compound  symmetry  system  functional  remark  result
BaNb2O6  Pbam  interstitial H  r2SCAN, against HSE06's band edges  -  donor ionisation energy (EC − ED) 0.34 eV; ionisation energy of the defect's deepest level with respect to the closer band edge 0.34 eV; acceptor ionisation energy (EA − EV) 3.74 eV; formation energy of interstitial H⁺ with the Fermi level at the valence band maximum (H₂ gas reference) -2.11 eV
potassium trimolybdate  Pnma  neutral missing oxygen atom, μ_O at the O-rich limit  r2SCAN meta-GGA  -  formation energy 3.61 eV
(010)-oriented CaBi₄O₉ surface  P2/c  -  r2SCAN+rVV10  edges about 1.7 eV higher on a face of like energy  semi-local DFT electron affinity (EA) 6.03 eV; ionization energy (IE) calculated with a semilocal XC functional 7.43 eV
Bi₁₂HfO₂₀  P1  -  r2SCAN meta-GGA  -  magnetic moment 0.00 μ_B/atom